Computed values

r2SCAN gives Mg2Zn5O7 (R3m) a calculated largest spacing between adjacent energy levels near the Fermi level of 1.481 eV and a calculated gap between the highest occupied and lowest unoccupied levels of 1.481 eV.

PBEsol gives a (110) film of CoNiAl2 (about 10 Å thick, with In for the outermost Al) an electronic DOS in a window of about ±0.2 eV centered on the Fermi energy of 0.531 states/eV per atom.

PBE predicts that NbReSi4 (C2/m) has an a-axis length of 8.568 Å, a unit-cell edge length b of 3.231 Å, a c-axis length of 6.509 Å, a ρ_calc of 7.795 g/cm3, a mean nearest-neighbour distance of 2.636 Å and an angle between the a and c axes of the conventional cell of 112.2 deg.

rev-vdW-DF2 predicts that TaNbN2(100) (Imm2) (4.4 Å thick) has a work function Φ of 4.25 eV.

PET-OMAD-S (machine-learned potential) predicts that silicon at the gallium position (next to 4 Bi) in InGa2SbBi2 (P3m1) (on 1 of 8 sublattice sites) has a substitution energy E_sub of 0.74 eV.

LDA gives the (110) surface of β-Sn (I41/amd) (4.1 Å film) (remark: doubtful: the k-mesh, or the interpolation on it, may be too coarse) an electronic DOS in a window of about ±0.2 eV centered on the Fermi energy of 0.650 states/eV per atom.

PBE predicts that Hf3ZrC2Si2 (Pm) has an electronic DOS in a window of about ±0.4 eV centered on the Fermi energy of 0.275 states/eV per atom.

HSE06 predicts that a 2D slab of PbBr2 (R-3m) (3-layer) has an E_vac − E_CBM of 4.08 eV.

PBEsol predicts that neutral interstitial hydrogen in Hf4ZrN5 (C2/m) (supercell size: 30 atoms, reference: pure elements) has a formation enthalpy of 1.26 eV.

MS2 predicts that a cobalt substitutional in Fe (Cmcm) (biaxial ε_∥ = +1.5% on (10-10), 12.5% Co) (remark: doubtful) has an electronic DOS in a window of about ±0.4 eV centered on the Fermi energy of 1.441 states/eV per atom.

PBEsol predicts that GaAl2As3(11-20) (P3m1) (6.0 Å thick) has an ionization potential (IP) of 5.26 eV.

PBEsol predicts that a neutral Mg vacancy (3-fold site) in Li2Mg2BiAs (Pmm2) (36-atom cell) has a mean radial shift ⟨Δr⟩ of the defect's first neighbours (negative if inward) of 0.113 Å and a maximum atomic displacement in the host lattice of 0.201 Å.

PET-OMat-S+D3(BJ) (machine-learned potential) predicts that a 2D slab of W2MoS5Se (Cm) (2-layer) has a cleavage energy of 0.53 J m-2.

r2SCAN gives Sn2Si4C3Ge3 (P3m1) a formation energy of 0.40 eV atom⁻¹.

r2SCAN gives a neutral Al-on-P antisite (site 2 of 2) in In3Al2P2As3 (Cm) (30-atom cell) a mean radial shift ⟨Δr⟩ of the defect's first neighbours (negative if inward) of 0.081 Å and a maximum atomic displacement in the host lattice of 0.200 Å.

PBE predicts that SnSi2Ge3(100) (I-4m2) (d_slab = 4.1 Å, hydrogen termination) has an E_vac − E_CBM of 3.25 eV.